Computed values

PBEsol run on HfTa2VC3 [R3m, #160] finished: D(E) averaged from about 0.2 eV below to about 0.2 eV above EF = 0.620 states/eV per atom, G_VRH = 82.56 GPa, E_VRH = 222.7 GPa, C11 = 447.6 GPa, C12 = 128.1 GPa, C13 = 171.1 GPa
PBEsol run on MgPt2In [I4/mmm, #139], -1.5% biaxial strain in the (001) plane finished: D(E) averaged from about 0.2 eV below to about 0.2 eV above EF = 0.214 states/eV per atom, average electron speed at the Fermi level = 11.30 10⁵ m/s, strain energy = 5.083 meV/atom, average in-plane stress (tensile positive) = -3.618 GPa
BEEF-vdW run on CaLi2As2 [P-3m1, #164] finished: D(E) averaged from about 0.2 eV below to about 0.2 eV above EF = 0.662 states/eV per atom
PBEsol run on SrMgZn4 [P6/mmm] finished: D(E) averaged from about 0.2 eV below to about 0.2 eV above EF = 0.416 states/eV per atom, ħω_p (directional average) = 5.750 eV, unscreened plasma energy in the basal plane = 6.754 eV, intraband plasma energy for polarisation parallel to the c axis = 2.820 eV, direction-averaged resistivity scaling figure of merit (ρ0λ) = 12.88 10⁻¹⁶ Ω m², in-plane ρλ product = 9.717 10⁻¹⁶ Ω m²
SCAN+rVV10 run on Y2AlSi2 [Immm, #71], +0.5% biaxial strain in the (001) plane finished: D(E) averaged from about 0.2 eV below to about 0.2 eV above EF = 0.458 states/eV per atom
rVV10 run on ZrWS2Te2 [P3m1, #156], at 2 GPa finished: D(E) averaged from about 0.2 eV below to about 0.2 eV above EF = 0.478 states/eV per atom
SCAN run on SrCu2GeP [I4mm] finished: D(E) averaged from about 0.2 eV below to about 0.2 eV above EF = 0.233 states/eV per atom
PBEsol run on TiNiCuAl [P6_3mc, #186] finished: D(E) averaged from about 0.2 eV below to about 0.2 eV above EF = 0.589 states/eV per atom, G_VRH = 76.21 GPa, E_VRH = 196.9 GPa, C11 = 277.9 GPa, C12 = 111.0 GPa, C13 = 85.67 GPa
PBEsol run on IrAg5 [Cmmm, #65] finished: D(E) averaged from about 0.2 eV below to about 0.2 eV above EF = 0.489 states/eV per atom, G_VRH = 39.54 GPa, E_VRH = 108.9 GPa, Poisson's ratio from the Hill-averaged bulk and shear moduli = 0.377, longitudinal sound speed in the polycrystalline material = 3.989 km s⁻¹, transverse wave speed cT in a polycrystalline solid = 1.774 km s⁻¹
PBEsol run on ZrCu2Hg [Fm-3m, #225], on the lattice of ZrCu2Zn finished: D(E) averaged from about 0.2 eV below to about 0.2 eV above EF = 0.305 states/eV per atom, average electron speed at the Fermi level = 5.772 10⁵ m/s
r2SCAN run on Co2NiAl [P4/mmm, #123], at 6 GPa finished: D(E) averaged from about 0.2 eV below to about 0.2 eV above EF = 0.634 states/eV per atom, average electron speed at the Fermi level = 2.601 10⁵ m/s, spin polarization near EF = -66.56 %, maximum local spin moment = 1.652 μB
HSE06 run on CaZnSi [C2/m], on the lattice of CaZnAl finished: D(E) averaged from about 0.2 eV below to about 0.2 eV above EF = 0.221 states/eV per atom
LDA run on IrCu2Al3 [Cmmm] finished: D(E) averaged from about 0.2 eV below to about 0.2 eV above EF = 0.243 states/eV per atom
rev-vdW-DF2 run on Pb4CGe3 [P-4m2, #115], -1.5% biaxial strain in the (001) plane finished: D(E) averaged from about 0.2 eV below to about 0.2 eV above EF = 0.254 states/eV per atom, strain energy = 2.087 meV/atom, average in-plane stress (tensile positive) = -0.824 GPa
optB86b-vdW run on Nb4V2Mo3 [P-3m1] finished: D(E) averaged from about 0.2 eV below to about 0.2 eV above EF = 0.987 states/eV per atom
PBEsol run on Ir5Ni [P4/mmm, #123] finished: D(E) averaged from about 0.2 eV below to about 0.2 eV above EF = 1.058 states/eV per atom